[r2SCAN, from the Fermi surface] sudburyite (PdSb) (P63/mmc, No. 194): ⟨ωp⟩ = 6.91 eV